Relaxed structures from a DFT study of interstitial O near the interface of SiO2 on the polar faces of Al0.25Ga0.75N

They can include metastable forms and reference structures, such as a clean host or a free molecule. Learned potentials proposed many of the starting structures, and made any amorphous part.

A periodic cell (Al20Ga59H6N75O74Si33, charge +2), relaxed in r2SCAN:
267
Lattice="11.4786 0 0 -0.4415 11.4701 0 0.8757 -0.6175 24.9292" pbc="T T T"
N 2.327 8.851 0.436
N 8.525 7.158 0.518
N 4.657 11.069 0.6
N 9.443 4.151 0.722
N 0.191 6.452 0.722
N 5.445 7.934 0.696
N 1.944 0.433 0.849
N 6.281 4.902 0.798
N 3.318 5.727 0.753
N 10.403 1.12 0.948
N 7.265 1.899 0.901
N 1.068 3.404 0.866
N 10.795 9.57 0.85
N 7.822 10.314 0.863
N 4.162 2.7 0.983
Ga 10.324 7.717 1.238
Ga 4.119 9.303 1.218
Ga 3.787 0.852 1.338
Ga 8.074 5.402 1.291
Ga 1.947 7.048 1.275
Ga 7.249 8.505 1.313
Al 1.093 10.082 1.274
Ga 6.834 0.079 1.359
Al 0.634 1.657 1.441
Ga 9.053 2.384 1.424
Ga 11.193 4.705 1.354
Al 5.046 6.181 1.401
Ga 5.944 3.165 1.515
Ga 2.815 3.981 1.45
Al 9.52 10.846 1.452
N 10.301 7.728 3.224
N 4.132 9.232 3.229
N 1.13 9.996 3.2
N 6.803 0.087 3.317
N 3.755 0.859 3.306
N 0.655 1.646 3.32
N 11.199 4.697 3.306
N 8.067 5.45 3.277
N 5.032 6.224 3.301
N 1.996 7.025 3.27
N 7.185 8.484 3.27
N 9.473 10.795 3.328
N 9.007 2.404 3.376
N 5.937 3.207 3.433
N 2.833 4.003 3.385
Ga 1.977 0.332 3.882
Ga 10.36 1.121 3.937
Ga 9.424 4.21 3.939
Al 6.344 4.98 3.935
Al 3.285 5.759 3.919
Ga 0.192 6.491 3.881
Ga 8.544 7.228 3.903
Al 5.448 7.994 3.875
Al 2.408 8.77 3.887
Ga 10.817 9.503 3.866
Ga 7.69 10.27 3.923
Ga 4.601 11.02 3.927
Ga 7.238 1.871 3.975
Ga 4.149 2.659 3.957
Ga 1.058 3.435 3.953
N 1.953 0.35 5.833
N 6.343 4.98 5.835
N 3.248 5.767 5.826
N 5.433 8.036 5.792
N 2.42 8.752 5.821
N 10.795 9.521 5.823
N 10.339 1.116 5.879
N 7.211 1.842 5.917
N 4.132 2.657 5.9
N 1.012 3.449 5.89
N 9.463 4.219 5.893
N 0.202 6.462 5.863
N 8.544 7.255 5.864
N 7.644 10.314 5.888
N 4.616 11.016 5.896
Al 1.944 6.996 6.426
Al 6.781 0.089 6.491
Ga 3.717 0.848 6.483
Ga 0.636 1.63 6.481
Ga 8.998 2.401 6.463
Ga 5.916 3.192 6.492
Ga 2.8 3.969 6.455
Al 11.206 4.708 6.459
Ga 8.098 5.47 6.519
Ga 5.027 6.257 6.506
Ga 10.323 7.752 6.464
Ga 7.191 8.511 6.502
Al 4.156 9.264 6.459
Ga 1.074 10.042 6.464
Ga 9.449 10.783 6.455
N 1.936 6.972 8.334
N 6.773 0.111 8.393
N 3.681 0.894 8.441
N 0.658 1.586 8.429
N 8.985 2.39 8.387
N 5.875 3.229 8.449
N 2.816 3.928 8.398
N 11.197 4.681 8.352
N 10.29 7.786 8.424
N 4.188 9.24 8.375
N 1.075 10.106 8.435
N 9.45 10.774 8.4
N 8.049 5.454 8.477
N 5.069 6.254 8.504
N 7.145 8.489 8.476
Al 4.126 2.68 8.94
Ga 0.135 6.475 8.946
Ga 2.391 8.772 8.927
Ga 10.322 1.107 8.985
Ga 7.214 1.912 9.032
Ga 1.044 3.394 9.038
Ga 9.428 4.171 9.019
Ga 3.281 5.695 9.028
Ga 7.671 10.289 9.018
Ga 4.566 11.05 9.035
Al 1.97 0.379 9.066
Al 6.326 4.954 9.126
Ga 8.528 7.249 9.104
Ga 10.796 9.55 9.093
Al 5.428 8.015 9.156
N 4.074 2.747 10.781
N 10.293 1.128 10.888
N 9.44 4.109 10.932
N 0.149 6.512 10.883
N 2.361 8.7 10.859
N 7.695 10.298 10.938
N 1.992 0.41 11.014
N 7.248 1.922 10.986
N 0.98 3.319 10.992
N 3.198 5.73 11.016
N 4.527 11.034 11.019
N 6.318 4.932 11.08
N 8.534 7.259 11.055
N 5.343 8.084 11.149
N 10.832 9.598 11.11
Al 1.881 6.973 11.203
Ga 6.781 0.118 11.532
Ga 3.804 1.016 11.542
Ga 11.197 4.688 11.525
Al 0.543 1.54 11.581
Al 9.01 2.375 11.574
Ga 5.812 3.091 11.582
Ga 2.748 3.909 11.635
Ga 8.14 5.415 11.648
Ga 1.194 10.075 11.618
Ga 9.424 10.845 11.58
Ga 10.325 7.755 11.733
Ga 7.203 8.551 11.705
Al 3.942 9.347 11.655
Ga 4.976 6.218 11.783
O 5.014 1.946 13.011
O 2.625 9.802 13.089
O 11.679 0.916 13.181
H 2.723 3.797 13.168
O 6.902 -0.063 13.302
O 9.299 2.134 13.261
O 11.37 5.149 13.264
H 10.468 7.876 13.272
O 8.677 5.228 13.355
O 7.489 8.92 13.473
O 4.993 5.934 13.585
O 9.042 11.038 13.767
Si 10.27 1.073 13.981
Si 7.448 10.413 14.072
Si 10.061 5.225 14.188
O 3.293 7.671 14.413
Si 5.14 2.255 14.627
Si 2.948 9.232 14.63
O 6.338 3.371 14.732
Si 4.137 6.346 14.888
O 4.312 10.012 14.932
O 3.673 2.74 15.106
O 10.043 6.556 15.145
O 10.116 3.997 15.219
O 2.975 5.255 15.235
O 10.616 1.46 15.506
O 5.513 1 15.551
O 6.833 10.47 15.579
O 1.116 3.27 15.67
O 1.783 9.364 15.737
Si 2.651 3.773 15.819
O 7.713 5.54 15.831
Si 5.281 10.905 15.869
Si 11.042 2.961 16.018
Si 7.065 4.036 16.034
O 5.056 6.64 16.225
Si 8.873 6.634 16.259
O 8.5 8.215 16.469
O 10.811 9.511 16.596
O 8.071 2.966 16.712
O 5.852 4.298 17.085
Si 0.859 9.214 17.076
Si 9.357 9.318 17.313
O 2.929 3.799 17.389
O 4.764 10.594 17.358
O 10.574 3.081 17.57
Si 5.562 5.822 17.571
O 8.56 10.709 17.588
O 9.417 6.142 17.704
O 0.974 7.775 17.846
Si 9.014 2.941 18.048
O 1.341 10.36 18.136
O 6.888 6.292 18.424
O 4.317 5.781 18.588
Si 3.149 4.665 18.713
O 8.88 1.554 18.84
O 9.703 8.797 18.811
Si 5.313 -0.439 18.911
Si 8.421 0.02 18.912
Si 8.375 5.745 18.888
O 8.483 4.131 19.021
O 6.84 -0.015 19.099
O 1.803 5.488 19.058
O 4.407 0.895 19.189
Si 1.317 7.016 19.267
O 1.753 1.108 19.527
Si 1.107 10.918 19.634
O 3.626 3.547 19.766
O 4.441 9.737 19.799
O 2.521 7.852 19.947
Si 9.795 9.721 20.148
O 11.098 10.658 20.132
Si 3.872 2.035 20.211
O 8.556 10.735 20.227
O 8.856 6.395 20.279
O 11.516 6.884 20.267
Si 3.226 9.111 20.673
O 2.118 10.307 20.72
O 2.379 1.487 20.776
Si 10.117 7.055 21.052
O 9.866 8.634 21.313
O 4.849 2.135 21.468
O 5.869 -0.219 22.136
O 3.62 8.639 22.181
O 10.099 6.413 22.566
Si 5.426 1.228 22.651
O 6.149 8.621 23.154
O 5.375 4.122 23.334
O 11.537 4.266 23.32
O 1.554 7.342 23.265
O 10.213 1.915 23.422
O 8.847 4.155 23.44
O 2.785 4.703 23.359
O 7.407 6.22 23.42
O 6.611 1.937 23.502
O 4.712 6.582 23.535
Si 2.718 8.404 23.53
O 4.141 0.8 23.641
O 1.559 0.911 23.562
O 8.748 8.283 23.624
O 2.092 9.919 23.636
O 10.382 10.318 23.621
Ga 6.07 10.352 23.55
O 7.814 10.877 23.581
Ga 1.227 5.588 23.689
Si 8.976 6.689 23.703
Si 10.26 3.461 23.832
Ga 7.086 3.762 23.784
Si 6.171 7.225 23.846
Ga 11.295 0.573 23.884
Si 4.232 5.062 23.883
Si 2.783 0.003 24.012
Si 8.91 9.82 24.014
H 8.092 1.271 24.803
H 1.972 2.785 24.768
H 11.604 9.042 24.758
H 5.114 2.139 24.9

A periodic cell (Al20Ga59H6N75O74Si33, charge +1, net moment 1 μB), relaxed in r2SCAN:
267
Lattice="11.4786 0 0 -0.4415 11.4701 0 0.8757 -0.6175 24.9292" pbc="T T T"
N 2.285 8.834 0.441
N 8.489 7.173 0.478
N 4.61 11.065 0.569
N 9.398 4.152 0.681
N 6.235 4.891 0.743
N 3.286 5.71 0.728
N 0.153 6.438 0.71
N 5.415 7.931 0.683
N 1.878 0.411 0.839
N 1.029 3.388 0.845
N 10.752 9.565 0.835
N 7.774 10.322 0.826
N 10.369 1.128 0.92
N 7.22 1.899 0.858
N 4.129 2.69 0.946
Ga 8.027 5.404 1.25
Ga 10.287 7.711 1.226
Ga 4.087 9.299 1.208
Ga 6.783 0.081 1.339
Ga 3.737 0.844 1.311
Ga 11.148 4.692 1.342
Ga 1.912 7.026 1.272
Ga 7.215 8.512 1.299
Al 1.047 10.065 1.283
Al 0.589 1.65 1.449
Ga 9.008 2.387 1.401
Ga 2.781 3.967 1.43
Al 5.014 6.171 1.376
Al 9.476 10.851 1.426
Ga 5.906 3.165 1.495
N 8.035 5.447 3.241
N 10.274 7.721 3.208
N 4.105 9.226 3.214
N 1.101 9.985 3.197
N 6.772 0.086 3.293
N 3.724 0.852 3.281
N 0.626 1.641 3.315
N 8.973 2.402 3.347
N 11.169 4.686 3.288
N 5.006 6.217 3.277
N 1.971 7.012 3.258
N 7.16 8.483 3.251
N 9.442 10.793 3.303
N 5.909 3.203 3.408
N 2.807 3.994 3.363
Ga 1.948 0.328 3.878
Ga 10.324 1.121 3.925
Ga 4.122 2.651 3.944
Ga 1.03 3.432 3.947
Ga 9.39 4.207 3.923
Al 6.319 4.974 3.918
Al 3.262 5.746 3.907
Ga 0.162 6.48 3.871
Ga 8.515 7.221 3.888
Al 5.424 7.987 3.86
Al 2.382 8.76 3.879
Ga 10.78 9.501 3.858
Ga 7.66 10.272 3.91
Ga 4.572 11.019 3.913
Ga 7.209 1.87 3.963
N 1.942 0.34 5.824
N 6.328 4.97 5.817
N 3.236 5.754 5.813
N 0.189 6.45 5.85
N 8.527 7.243 5.846
N 5.418 8.025 5.776
N 2.408 8.739 5.809
N 10.778 9.512 5.809
N 10.323 1.112 5.864
N 7.195 1.837 5.903
N 4.119 2.647 5.886
N 0.999 3.443 5.881
N 9.444 4.212 5.874
N 7.626 10.308 5.872
N 4.602 11.008 5.883
Al 1.931 6.982 6.418
Al 4.146 9.254 6.448
Ga 9.435 10.78 6.444
Al 6.768 0.086 6.481
Ga 3.704 0.84 6.478
Ga 0.62 1.622 6.473
Ga 8.983 2.396 6.457
Ga 5.901 3.184 6.49
Ga 2.787 3.957 6.456
Al 11.186 4.697 6.452
Ga 8.082 5.461 6.513
Ga 5.015 6.245 6.5
Ga 10.308 7.742 6.453
Ga 7.179 8.504 6.491
Ga 1.061 10.031 6.452
N 11.191 4.667 8.342
N 1.938 6.958 8.325
N 6.769 0.105 8.382
N 3.681 0.884 8.438
N 0.658 1.576 8.421
N 8.985 2.381 8.384
N 2.821 3.915 8.396
N 10.287 7.769 8.406
N 4.189 9.228 8.367
N 1.076 10.093 8.422
N 9.449 10.768 8.385
N 5.873 3.222 8.451
N 8.041 5.438 8.473
N 5.069 6.241 8.502
N 7.144 8.476 8.463
Ga 0.13 6.462 8.941
Ga 2.391 8.757 8.913
Al 1.968 0.367 9.048
Ga 10.322 1.101 8.979
Ga 7.214 1.905 9.03
Al 4.125 2.671 8.953
Ga 1.044 3.39 9.036
Ga 9.425 4.164 9.019
Ga 3.283 5.681 9.033
Ga 7.669 10.279 8.995
Ga 4.569 11.04 9.027
Al 6.325 4.944 9.14
Ga 8.527 7.234 9.099
Al 5.431 8.002 9.149
Ga 10.789 9.535 9.069
N 4.095 2.72 10.797
N 10.316 1.118 10.888
N 9.449 4.097 10.938
N 0.165 6.487 10.87
N 2.375 8.685 10.853
N 7.709 10.284 10.914
N 2.002 0.387 11.003
N 7.263 1.909 10.989
N 1.007 3.312 10.984
N 3.213 5.717 11.024
N 8.553 7.229 11.045
N 4.545 11.019 11.018
N 6.322 4.922 11.115
N 10.839 9.574 11.074
Al 1.889 6.953 11.188
N 5.357 8.07 11.151
Ga 6.803 0.101 11.519
Ga 3.814 0.991 11.528
Ga 11.215 4.673 11.523
Ga 9.447 10.827 11.537
Al 0.569 1.546 11.566
Al 9.028 2.362 11.572
Ga 5.824 3.067 11.602
Ga 1.19 10.048 11.56
Ga 2.761 3.891 11.67
Ga 8.162 5.404 11.668
Ga 10.344 7.738 11.742
Ga 7.232 8.532 11.672
Al 3.959 9.333 11.657
Ga 4.975 6.211 11.814
O 5.054 1.93 13.061
O 2.711 9.745 13.104
O 11.753 1.006 13.2
H 2.804 3.788 13.194
O 6.984 -0.089 13.289
O 9.325 2.141 13.266
O 11.393 5.122 13.269
H 10.547 7.848 13.257
O 8.706 5.192 13.384
O 7.605 8.897 13.43
O 4.943 6.035 13.646
O 9.145 11.041 13.705
Si 10.33 1.1 13.966
Si 7.577 10.393 14.006
Si 10.099 5.212 14.209
O 3.171 7.648 14.637
Si 5.195 2.198 14.679
Si 3.027 9.253 14.666
O 6.353 3.363 14.795
O 4.482 9.916 14.869
Si 4.097 6.345 14.984
O 3.73 2.638 15.219
O 10.076 6.549 15.16
O 10.191 4.004 15.269
O 3.026 5.167 15.343
O 10.628 1.45 15.515
O 7.018 10.447 15.533
O 5.597 0.911 15.583
O 1.168 3.202 15.801
O 1.945 9.63 15.808
Si 5.455 10.81 15.8
Si 2.714 3.682 15.918
O 7.72 5.617 15.862
Si 11.067 2.932 16.069
Si 7.08 4.102 16.057
O 5.011 6.647 16.333
Si 8.929 6.686 16.276
O 8.681 8.297 16.518
O 10.947 9.749 16.599
O 8.105 3.057 16.74
O 5.874 4.321 17.125
Si 0.992 9.507 17.13
Si 9.522 9.436 17.33
O 5.054 10.32 17.295
O 3.024 3.696 17.501
O 10.575 3.029 17.625
O 8.657 10.786 17.618
Si 5.54 5.815 17.655
O 9.423 6.183 17.736
O 1.059 8.065 17.901
Si 9.007 2.995 18.092
O 1.472 10.659 18.191
O 6.871 6.323 18.476
Si 3.038 4.715 18.741
O 1.713 5.624 18.731
O 4.33 5.691 18.716
O 9.952 8.972 18.828
O 4.524 1.608 18.908
O 8.738 1.621 18.883
Si 8.376 5.812 18.92
Si 5.13 10.573 18.868
Si 8.532 0.04 18.968
O 8.522 4.199 19.08
O 6.973 -0.266 19.217
O 4.393 0.258 19.244
Si 1.287 7.107 19.207
Si 1.812 -0.346 19.757
O 4.591 9.346 19.76
O 2.144 1.232 20.006
O 3.129 3.717 20.018
O 2.517 7.729 20.046
Si 3.453 2.162 20.179
O 11.495 6.864 20.194
Si 10.059 9.868 20.189
O 11.346 10.829 20.241
O 8.832 6.555 20.273
O 8.807 10.872 20.268
Si 3.303 8.967 20.712
O 2.33 10.256 20.719
Si 10.143 7.132 21.037
O 10.062 8.727 21.312
O 4.389 1.986 21.457
O 5.755 -0.251 22.051
O 3.645 8.569 22.241
O 10.078 6.448 22.532
Si 5.249 1.182 22.564
O 6.13 8.636 23.152
O 6.467 1.929 23.332
O 5.331 4.146 23.251
O 11.476 4.278 23.275
O 2.746 4.699 23.345
O 1.519 7.319 23.255
O 10.192 1.915 23.372
O 8.78 4.109 23.378
O 7.388 6.247 23.39
O 8.19 -0.572 23.536
O 1.536 0.871 23.469
O 4.688 6.583 23.541
O 8.727 8.322 23.55
Ga 6.002 10.379 23.503
Si 2.685 8.366 23.555
O 2.042 9.874 23.616
O 10.328 10.347 23.601
O 4.106 0.709 23.682
Ga 7.02 3.719 23.725
Ga 1.183 5.57 23.685
Si 8.948 6.734 23.666
Si 10.207 3.459 23.792
Si 6.145 7.234 23.835
Ga 11.273 0.589 23.87
Si 4.198 5.06 23.858
Si 2.718 -0.047 24.008
Si 8.855 9.851 23.98
H 1.935 2.767 24.749
H 11.571 9.036 24.742
H 8.061 1.257 24.761
H 5.084 2.118 24.861

A periodic cell (Al20Ga59H6N75O74Si33), relaxed in r2SCAN:
267
Lattice="11.4786 0 0 -0.4415 11.4701 0 0.8757 -0.6175 24.9292" pbc="T T T"
N 8.506 7.15 0.481
N 2.304 8.812 0.452
N 4.643 11.032 0.601
N 9.414 4.132 0.687
N 3.302 5.687 0.742
N 0.169 6.419 0.722
N 5.429 7.904 0.699
N 6.25 4.868 0.757
N 7.8 10.304 0.849
N 1.886 0.375 0.873
N 10.386 1.11 0.934
N 7.237 1.879 0.877
N 1.045 3.366 0.859
N 10.768 9.54 0.853
N 4.143 2.673 0.969
Ga 10.301 7.689 1.238
Ga 4.104 9.273 1.228
Ga 3.756 0.821 1.31
Ga 8.042 5.383 1.257
Ga 1.929 7.005 1.282
Ga 7.232 8.492 1.308
Al 1.063 10.034 1.304
Ga 6.808 0.06 1.365
Ga 9.026 2.369 1.412
Ga 2.794 3.948 1.448
Ga 11.164 4.672 1.351
Al 5.029 6.146 1.391
Al 9.5 10.833 1.446
Al 0.607 1.627 1.465
Ga 5.922 3.145 1.512
N 8.047 5.433 3.248
N 10.285 7.705 3.219
N 4.117 9.208 3.231
N 1.114 9.964 3.215
N 6.789 0.071 3.313
N 3.738 0.835 3.289
N 0.64 1.626 3.329
N 11.181 4.671 3.295
N 5.019 6.2 3.29
N 1.984 6.997 3.268
N 7.172 8.467 3.26
N 9.459 10.778 3.318
N 8.988 2.388 3.356
N 5.923 3.188 3.423
N 2.818 3.979 3.377
Ga 1.963 0.311 3.888
Ga 10.338 1.108 3.94
Ga 9.403 4.194 3.934
Al 6.333 4.96 3.93
Al 3.274 5.732 3.92
Ga 0.174 6.465 3.882
Ga 8.527 7.206 3.9
Al 5.437 7.972 3.873
Al 2.395 8.743 3.895
Ga 10.793 9.484 3.875
Ga 7.676 10.256 3.925
Ga 4.585 11.004 3.926
Ga 7.224 1.857 3.977
Ga 4.134 2.635 3.954
Ga 1.041 3.417 3.959
N 1.951 0.33 5.832
N 6.339 4.963 5.825
N 3.245 5.746 5.822
N 5.429 8.017 5.786
N 2.418 8.729 5.821
N 10.789 9.502 5.823
N 10.332 1.102 5.874
N 7.205 1.828 5.912
N 4.127 2.638 5.893
N 1.006 3.433 5.889
N 9.454 4.204 5.882
N 0.198 6.441 5.857
N 8.538 7.236 5.854
N 7.637 10.299 5.882
N 4.613 10.998 5.893
Al 1.939 6.974 6.43
Al 6.779 0.078 6.492
Ga 3.713 0.831 6.487
Ga 0.63 1.612 6.484
Ga 8.994 2.388 6.468
Ga 5.91 3.176 6.496
Ga 2.794 3.948 6.464
Al 11.196 4.688 6.463
Ga 8.093 5.454 6.525
Ga 5.024 6.237 6.51
Ga 10.317 7.732 6.469
Ga 7.19 8.496 6.504
Al 4.155 9.246 6.46
Ga 1.071 10.022 6.467
Ga 9.446 10.771 6.458
N 11.197 4.665 8.348
N 1.941 6.956 8.33
N 6.777 0.103 8.389
N 3.686 0.883 8.44
N 0.664 1.573 8.428
N 8.99 2.379 8.389
N 2.824 3.912 8.399
N 10.293 7.765 8.418
N 4.193 9.227 8.375
N 1.084 10.091 8.434
N 9.455 10.763 8.395
N 5.877 3.22 8.451
N 8.049 5.439 8.478
N 5.074 6.241 8.506
N 7.15 8.475 8.47
Ga 2.395 8.752 8.928
Ga 10.324 1.098 8.987
Ga 7.219 1.906 9.037
Al 4.129 2.67 8.955
Ga 1.045 3.388 9.047
Ga 9.431 4.162 9.027
Ga 3.284 5.679 9.037
Ga 0.135 6.458 8.957
Ga 7.675 10.277 9.009
Ga 4.575 11.043 9.033
Al 1.974 0.368 9.061
Al 6.333 4.943 9.14
Ga 8.531 7.235 9.114
Ga 10.794 9.533 9.085
Al 5.438 8.004 9.155
N 4.096 2.724 10.792
N 10.314 1.12 10.893
N 9.446 4.104 10.937
N 0.171 6.487 10.884
N 2.377 8.683 10.867
N 7.711 10.288 10.927
N 2.006 0.396 11.008
N 7.261 1.918 10.994
N 1.005 3.312 10.993
N 3.213 5.717 11.019
N 4.551 11.03 11.016
N 6.326 4.924 11.1
N 8.553 7.239 11.058
N 5.361 8.078 11.148
N 10.845 9.579 11.085
Al 1.892 6.952 11.209
Ga 6.809 0.108 11.523
Ga 11.208 4.67 11.535
Ga 9.45 10.831 11.549
Ga 3.819 1.001 11.551
Al 0.566 1.545 11.573
Al 9.031 2.372 11.567
Ga 5.82 3.076 11.599
Al 3.966 9.345 11.646
Ga 1.198 10.059 11.577
Ga 2.761 3.891 11.666
Ga 8.169 5.402 11.666
Ga 7.236 8.539 11.693
Ga 4.984 6.21 11.785
Ga 10.349 7.741 11.753
O 4.995 1.937 13.061
O 2.711 9.838 13.079
O 11.738 0.985 13.201
H 2.803 3.792 13.189
O 6.968 -0.048 13.296
O 9.323 2.148 13.26
O 11.373 5.123 13.28
H 10.556 7.859 13.266
O 8.675 5.223 13.388
O 7.55 8.925 13.46
O 4.959 5.988 13.605
O 9.117 11.047 13.726
Si 10.313 1.1 13.966
Si 7.533 10.424 14.036
Si 10.065 5.231 14.202
O 3.198 7.679 14.437
Si 3.042 9.277 14.612
Si 5.138 2.244 14.676
O 6.301 3.412 14.735
Si 4.085 6.378 14.898
O 4.479 9.946 14.871
O 3.686 2.711 15.233
O 10.07 6.571 15.155
O 10.127 4.026 15.269
O 2.981 5.238 15.284
O 10.604 1.466 15.51
O 5.544 0.962 15.576
O 6.971 10.505 15.562
O 1.103 3.248 15.751
O 7.676 5.703 15.825
O 1.967 9.562 15.775
Si 5.402 10.862 15.841
Si 2.641 3.763 15.887
Si 7.016 4.191 15.985
Si 11.01 2.957 16.06
Si 8.91 6.739 16.25
O 4.99 6.762 16.226
O 8.7 8.358 16.491
O 11.003 9.74 16.553
O 8.022 3.145 16.683
O 5.785 4.429 17.018
Si 1.029 9.45 17.102
Si 9.57 9.489 17.285
O 4.961 10.414 17.324
O 2.855 3.84 17.47
O 8.787 10.89 17.529
O 10.479 3.026 17.61
Si 5.49 5.927 17.559
O 9.374 6.226 17.716
O 1.045 8.003 17.857
Si 8.897 3.032 18.044
O 1.554 10.559 18.177
O 6.817 6.383 18.419
O 4.239 5.876 18.568
Si 3.018 4.825 18.713
O 8.517 1.651 18.78
O 9.974 9.046 18.799
Si 8.567 0.053 18.886
O 1.654 5.648 18.898
Si 8.309 5.857 18.884
Si 5.144 10.652 18.913
O 8.444 4.242 19.043
Si 1.244 7.161 19.245
O 6.702 10.86 19.162
O 4.827 0.558 19.267
O 4.351 3.105 19.396
Si 1.908 -0.358 19.709
O 2.36 1.202 19.78
O 4.608 9.363 19.753
Si 3.915 1.642 20.021
O 3.271 3.911 20.067
O 2.441 7.854 20.067
O 9.423 -0.386 20.188
O 8.761 6.601 20.242
O 11.422 6.978 20.197
Si 10.104 9.942 20.16
O 11.476 10.78 20.262
Si 3.346 9.018 20.718
O 2.468 10.376 20.744
Si 10.054 7.205 21.015
O 9.938 8.804 21.284
O 4.338 1.818 21.559
O 5.813 -0.312 22.098
O 3.66 8.565 22.247
O 10.037 6.475 22.491
Si 5.283 1.101 22.631
O 6.147 8.598 23.169
O 5.342 4.11 23.268
O 11.456 4.305 23.277
O 1.54 7.295 23.262
O 6.485 1.884 23.392
O 10.242 1.9 23.375
O 8.783 4.068 23.384
O 2.753 4.665 23.374
O 7.398 6.22 23.407
O 1.582 0.855 23.503
Ga 6.046 10.332 23.548
O 4.694 6.552 23.552
Si 2.704 8.345 23.557
O 8.731 8.311 23.585
O 2.035 9.84 23.637
O 10.366 10.324 23.625
O 7.786 10.884 23.564
Ga 7.028 3.677 23.741
Ga 1.2 5.553 23.696
Si 8.952 6.723 23.67
O 4.175 0.599 23.782
Si 10.219 3.443 23.797
Ga 11.312 0.57 23.883
Si 4.209 5.027 23.869
Si 6.152 7.199 23.853
Si 2.742 -0.089 24.042
Si 8.889 9.838 24.004
H 8.068 1.232 24.781
H 1.958 2.742 24.763
H 11.593 9.017 24.761
H 5.103 2.109 24.885
